Calculated properties

compound, system, method, result
chd adsorbed on Ru(0001) precovered with 5.9 Cl per nm², "1.02 nm² cell, chd: 1,3-cyclohexadiene", rev-vdW-DF2, "d(C_ads–Ru_surf), shortest 2.23 Å; d(H_ads–Ru_surf), shortest 1.86 Å; maximum C-C bond length within the adsorbate 1.51 Å; C–H bond distance in the adsorbate 1.17 Å"
adsorbed CH3C(CH)C(CH2)CH3 on Al/Ru-terminated RuAl(110), -, rev-vdW-DF2, "d(C_ads–Ru_surf), shortest 2.10 Å; d(C_ads–Al_surf), shortest 2.21 Å; maximum C-C bond length within the adsorbate 1.51 Å"